PBEsol run on Ba2CuN2 [I4/mmm, tetragonal], Rb at the Ba position (Rb_Ba), substituted fraction x = 1/10 finished: density of states N(E) averaged over approximately EF ± 0.4 eV = 0.577 states/eV per atom
r²SCAN+SOC run on BaCaGa2Si2 [P63/mmc, hexagonal], neutral Ga antisite on the Si site (Ga_Si), periodic cell with 36 atoms finished: density of states N(E) averaged over approximately EF ± 0.4 eV = 0.355 states/eV per atom
r²SCAN run on Pb5Se2Te3 [I4/mmm, tetragonal], (100) face, 4.5-Å-thick slab finished: electron affinity χ = 3.38 eV
HSE06 run on K3AlO3 [C2/m, monoclinic], neutral Al vacancy (V_Al), supercell size: 28 atoms, reference: pure elements (remark: doubtful: it includes the strain energy of another functional's geometry) finished: formation energy E_f = 11.05 eV
MACE-MPA-0 (machine-learned potential) run on MgRh2Si [Fm-3m, cubic] finished: average volume per atom = 13.6 Å³ per atom
LDA run on CaY2O2 [I4/mmm, tetragonal], (100) face, 3.9-Å-thick slab (remark: doubtful: it includes the strain energy of another functional's geometry) finished: specific surface energy = 0.84 J m⁻²
BEEF-vdW run on AlB2-type YB2, O at the B position (O_B), substituted fraction x = 1/16 finished: density of states N(E) averaged over approximately EF ± 0.4 eV = 0.279 states/eV per atom
PET-OMat-S (machine-learned potential) run on HfTi3VN5 [Cm], neutral H interstitial, 30-atom cell, from the pure elements finished: formation energy E_f = 2.00 eV